wurtzite AlN alloyed with Ga and La at 16.7% and 16.7% of the cation sites, respectively, stress-free, one quasi-random Al32Ga8La8N48 cell by r2SCAN meta-GGA (remark: not checked against measurements) → lattice constant a 3.262 Å, lattice constant c 5.224 Å
surface reaction CHCHCHCHCCHC* + O* ⟶ CCHCHCHCCHC* + OH* on the Ir(111) slab by r2SCAN+rVV10//rev-vdW-DF2 (remark: not checked against measurements) → reaction energy (each species adsorbed separately) 0.04 eV
aqueous cleavage of the Si-N bond of Si(OH)2-NH in the ring Si(OH)2NH(SiH2NH)2 (a cluster model of silicon nitride) by water, 3 further explicit waters, in pure water, direct path with no adduct by ωB97M-V/SMD//B3LYP-D4 (remark: this method missed its lab check) → electronic energy of the reactant complex relative to the separated reactants -41.3 kJ/mol, electronic energy of the transition state relative to the separated reactants (Si-O forms, Si-N breaks and 3 H transfers) 42.1 kJ/mol, electronic energy of the product complex relative to the separated reactants -78.9 kJ/mol
appearance of Br⁺ from gaseous IrBr(CO)2 under electron impact (co-products: Ir(CO)2 + 2 e⁻) by ωB97M-V//ωB97X-D3(BJ) (remark: not checked against measurements; includes a large, rough spin-orbit shift) → thermochemical threshold energy at 0 K 14.88 eV
aqueous-phase reaction of OH⁻ with the hydrogen-terminated Si9 cluster of Si(100) that cleaves the Si(OH)-Si bond under the surface dimer, 3 further explicit waters, etchant at 1 mol/L, associative path by ωB97M-V/C-PCM//B3LYP-D4 (remark: this method missed its lab check) → Gibbs energy of the product complex relative to the separated reactants (25 °C) -103.4 kJ/mol
tantalum disilicide in #180, Li in solid solution, rich limits set by the pure elements or spontaneous vacancies, ignoring other compounds by RPBE on r2SCAN geometries (remark: not checked against measurements) → equilibrium activation energy of diffusion as an interstitial, from its most stable site (Ta-rich) 3.81 eV, equilibrium activation energy of diffusion as an interstitial, from its most stable site (Si-rich) 3.21 eV
a-InGaZnO4 (cooling rate 3 K/ps), Ga atom (bonded to 4 O; 3.06 Å from the defect) at an O vacancy holding one H (charge -1; as H on metal; the missing O was bonded to 2 Ga and 2 Zn; nearest metals Zn at 1.3 Å, Zn at 1.6 Å, Ga at 2.3 Å, In at 2.8 Å and Ga at 3.2 Å) by r2SCAN meta-GGA (remark: such values missed their lab check; a learned potential made the glass; it may ionize in a larger cell; metals trap two of the electrons, and in HSE06 such forms are almost never as stable as charge +1; the sign means little, as η is near 1) → quadrupole coupling C_Q of ⁷¹Ga -6.4 MHz, field-gradient asymmetry η 1
the aqueous conversion of [Fe(NH3)3(H2O)3]²⁺ (octahedral, quintet) to [Fe(NH3)3(H2O)3]²⁺ (octahedral, singlet) by ωB97M-V/SMD//B3LYP-D4 with no outer waters (remark: not checked against measurements) → standard Gibbs energy change at 25 °C 80.6 kJ/mol
aqueous-phase hydrolysis of the Si-O linkage by water in the Si(OH)F2-OSiH3 cluster representing SiO2, 3 further explicit waters, in pure water, associative path by PBE0-D3(BJ)/SMD//B3LYP-D4 (remark: this method missed its lab check) → Gibbs energy of the reactant complex relative to the separated reactants (25 °C) 8.1 kJ/mol, Gibbs energy of the first transition state relative to the separated reactants (Si-O forms, 25 °C) 30.3 kJ/mol, Gibbs energy of the first intermediate relative to the separated reactants (adduct, 25 °C) 17.9 kJ/mol, Gibbs energy of the second intermediate relative to the separated reactants (adduct, 25 °C) 28.9 kJ/mol, Gibbs energy of the third transition state relative to the separated reactants (H transfer, 25 °C) 35.7 kJ/mol, Gibbs energy of the third intermediate relative to the separated reactants (adduct, 25 °C) 37.7 kJ/mol
splitting of chemisorbed CH3CHCH into adsorbed CH3CCH and a hydrogen adatom on Si-terminated Mo3Si(110) by optB88-vdW//rev-vdW-DF2 (remark: the same calculation in rev-vdW-DF2 missed its lab check) → activation barrier from the adsorbed reactant 0.82 eV
aqueous cleavage of the Si-Si bond of SiF-Si across the dimer of a nine-atom cage cut from Si(100) and capped with H (a cluster model of silicon) by F⁻, 3 further explicit waters, etchant at 1 mol/L, associative path by PBE0-D3(BJ)/SMD//B3LYP-D4 (remark: this method missed its lab check) → Gibbs energy of the reactant complex relative to the separated reactants (25 °C) 34.2 kJ/mol, Gibbs energy of the first intermediate relative to the separated reactants (adduct, 25 °C) 25.1 kJ/mol, Gibbs energy of the second intermediate relative to the separated reactants (with the bond broken and a new group on the center, 25 °C) 42.1 kJ/mol, Gibbs energy of the third intermediate relative to the separated reactants (with the bond broken and a new group on the center, 25 °C) 39.9 kJ/mol, Gibbs energy of the fourth transition state relative to the separated reactants (H transfer, 25 °C) 51.6 kJ/mol, Gibbs energy of the product complex relative to the separated reactants (25 °C) -61.0 kJ/mol
oxygen vacancy (V_O) in amorphous indium zinc oxide with In:Zn = 2:1, 168-atom sample no. 5, Fermi level at the conduction band minimum, against ½O2 by DD-PBE0 (remark: a learned potential made the glass; not checked against measurements) → formation energy at the most stable site (charge 0) 2.29 eV
adsorbed CH3Cl on Al-terminated θ-CuAl2(001) by rev-vdW-DF2 → shortest bond from adsorbate Cl to surface Al 2.80 Å, longest C-H bond length within the adsorbate 1.10 Å, C-Cl bond length within the adsorbate 1.81 Å
amorphous Si3N4 with 4.3 NH2 and 4.3 NH per nm², carrying the product of RuO4 → RuO4* (with new covalent bonds), H2 adsorbed, 1.16 nm² cell by optB88-vdW//r2SCAN+rVV10 (remark: not checked against measurements; one patch of a glass that a learned potential made; the precursor's own reaction is doubtful; the slab has a lower form) → molecular adsorption energy (negative if bound) -0.11 eV
the gas-phase dissociation Mo(O)HCl → MoHCl + O by B2GP-PLYP-D3(BJ)//ωB97X-D3(BJ) (remark: not checked against measurements) → bond dissociation energy at 0 K 6.88 eV
wurtzite gallium nitride, pair made of a Ga vacancy and interstitial H, charge -2, atom: Ga with 4 N at 1.86 to 2.00 Å, 3.1 Å from the defect by HSE06 ΔSCF on r2SCAN geometries (remark: such values missed their lab check, which had only other elements) → core-level Ga 2p binding-energy shift (relative to the perfect crystal) -1.13 eV
AlH(N(CH3)3)* → AlH* + N(CH3)3* on Al/Ni-terminated NiAl(110) by harmonic transition-state theory on optB88-vdW//rev-vdW-DF2 (remark: the same calculation in rev-vdW-DF2 missed its lab check on barriers) → log10 of the forward rate constant in s⁻¹ (200 °C) 7.3, log10 of the forward rate constant in s⁻¹ (300 °C) 8.4, log10 of the forward rate constant in s⁻¹ (400 °C) 9.1, log10 of the backward rate constant in s⁻¹ (300 °C, per site at unit coverages) 8.6
bare (110) face of molybdenum, tricarbonyl(trimethylenemethane)ruthenium adsorbed on a full inhibitor layer of ethanol (bound by EtOH → C2H5O* + ½ H2; 5.9 per nm²), 1.54 nm² cell, gas at 10 Pa by transition-state theory on rev-vdW-DF2//r2SCAN+rVV10 (remark: not checked against measurements; it binds more strongly between the inhibitors; with estimated vibrations) → log10 of the equilibrium fractional coverage by the intact molecule, ignoring reactions (250 °C) -11.0
the Σ41 (540)[001] symmetric tilt grain boundary in CsCl-type IrAl by PBEsol + Landauer transport (remark: the same calculation in r2SCAN missed its lab check on pure metals' clean boundaries; a lower structure may exist; the boundary changed form in its last relaxation; may not be converged) → specific resistance 4.07 fΩ m², mean electron reflection probability 57.0 %, Landauer conductance per area 0.1399 ×10¹⁵ S/m²
isolated Mg atom dissolved in a-SiO2 (OH:Si = 1:6), charge +2, mean over cells by r2SCAN+rVV10 on r2SCAN geometries (remark: not checked against measurements; the glass is a bond-switching model; a lower path may be missing) → barrier to migrate 10 Å from its lowest site 1.85 eV
an O vacancy near the interface of SiO2 on 4H-SiC(11-20), 3.0 Å into the amorphous SiO2 from interface 2, at a site bonded to 2 Si by r2SCAN meta-GGA (remark: one site in one model; a metastable level in HSE06; the same calculation in HSE06 missed its lab check) → transition level above valence band of 4H-SiC (+2/+1) 0.15 eV
NH* dissociation to H* and N* on the Al/Rh-terminated RhAl(110) surface by RPBE//rev-vdW-DF2 (remark: not checked against measurements) → reaction energy (each species adsorbed separately) 0.78 eV
homogeneous gas-phase protolytic reaction between TiI4 and CH3OH producing Ti(CH3O)I3 and HI by transition-state theory with Eckart tunneling on CCSD(T)//ωB97X-D3(BJ) (remark: the same calculation in ωB97M-V missed its lab check on rates; its basis overbinds saddles with such heavy atoms, so the barrier is probably too low) → log10 of the rate constant in cm³ molecule⁻¹ s⁻¹ (100 °C, high-pressure limit) -16.8, log10 of the rate constant in cm³ molecule⁻¹ s⁻¹ (200 °C, high-pressure limit) -16.0, log10 of the rate constant in cm³ molecule⁻¹ s⁻¹ (300 °C, high-pressure limit) -15.4, log10 of the rate constant in cm³ molecule⁻¹ s⁻¹ (400 °C, high-pressure limit) -15.0
the reaction RuH(PF2)2* → RuH(PF2)* + PF2* on Ru(0001) by r2SCAN+rVV10//rev-vdW-DF2 (remark: the same calculation in rev-vdW-DF2 missed its lab check; an earlier saddle may be higher) → activation barrier from the adsorbed reactant 0.44 eV
clean RuAl(110) slab, surface Ru atom (bonded to 6 Al and 4 Ru, and to Cl and Mo of the adsorbate; 0.2 Å above the adsorbate-free surface's top heavy atom) beside reacted MoOCl4 (split into Cl3MoO (on Al and Ru) and Cl (on Al and Ru)), coverage 1.00 per nm² by r2SCAN+rVV10 (remark: other products may be lower) → shortest bond length Ru-Al 2.56 Å, longest bond length Ru-Al 2.69 Å, shortest bond length Ru-Ru 2.97 Å, longest bond length Ru-Ru 3.09 Å, bond length Ru-Cl (to the adsorbate) 2.40 Å, bond length Ru-Mo (to the adsorbate) 2.90 Å
cubic aluminum phosphide, O at the P position, charge -1, O relaxed off the site, no free-carrier scattering, 1e20 defects/cm³ by r2SCAN + T-matrix and Boltzmann transport (remark: this method missed its lab check on dopants that give free carriers; the defect's scattering is probably a little low) → lattice thermal conductivity at 300 K (with only the defect's force-constant change) 46.9 W/(m K)
CHC overlayer on Cu(111), 0.9 nm² cell by rev-vdW-DF2 (remark: at best metastable in rev-vdW-DF2) → work function (10.0 per nm²) 3.25 eV, mean Bader charge per adsorbate (10.0 per nm²) -0.46 e
[Co(H2O)6]²⁺ + C3H5NO2S²⁻ = [Co(C3H5NO2S)(H2O)3] + 3 H2O (aqueous), ligand, in any protonation state: L-cysteinate by PBE0-D3(BJ)/SMD//B3LYP-D4 with no outer waters (remark: the same calculation in ωB97M-V/SMD missed its lab check; the method's mean absolute error on like measurements is 8.8 log units) → log10 of the binding constant at 25 °C 28.2
silicon (100)-(2×1) surface in which every dimer carries one OH group and one hydrogen atom (OH always on the same side of the row), reaction OH* + BuSH → SBu* + H2O (BuSH = butanethiol), 1.18 nm² cell by ωB97M-V//r2SCAN+rVV10 (remark: r2SCAN+rVV10 missed its lab check on barriers) → activation barrier (from the adsorbed state) 1.15 eV, transition-state energy (relative to the separated reactants) 0.50 eV
gas-phase reaction CH3CH(CH3)CH3 → CH3CHCH3 + CH3 by r2SCAN-D4//PBE0-D3(BJ) → reaction enthalpy at 298 K 327.4 kJ/mol
amorphous In-Ga-Zn-O (In:Ga:Zn = 2:3:1), O atom (bonded to 3 In and 1 Ga; 2.49 Å from the defect) at interstitial H (charge -1; as H on metal; nearest metals In at 1.8 Å, In at 2.1 Å, Ga at 2.9 Å, In at 3.0 Å and Ga at 3.4 Å) by LAK on r2SCAN geometries (remark: such values missed their lab check; a learned potential made the glass; usually not the lowest form at this charge) → quadrupole coupling C_Q of ¹⁷O -2.38 MHz
proton-transfer transition state of the gas-phase ligand exchange PtCl2(CO)2 + CH3CH(CH3)OH → Pt(CH3CH(CH3)O)Cl(CO)2 + HCl, singlet path, step 2 of 2 by ωB97X-D3(BJ) → H-Cl distance (bond that the reaction forms) 1.36 Å, H-Cl Mayer bond order (bond that the reaction forms) 0.81